DFT results

DFT-HSE06 run on GaAsO4 (gallium arsenate) (space group C2/m) finished: calculated band gap = 3.20 eV